| Crystal | Case | Theory | Remark | Transition-state energy relative to the isolated neutral site and gas-phase H<sub>2</sub> [eV] | Final-state energy, E<sub>FS</sub>, with the bare neutral site and H<sub>2</sub> in the gas phase as the energy zero [eV] |
|---|---|---|---|---|---|
| vacant O site near the boundary between non-crystalline HfO<sub>2</sub> and non-crystalline SiO<sub>2</sub> (model 2) | 1.0 Å into the amorphous HfO2 from interface 1, total charge 0, reaction: the O vacancy + H2 → 2 H on its cations | r2SCAN+rVV10 | one path at one site in one model; the H2 is bound to the site; not checked against measurements | 0.43 | -0.88 |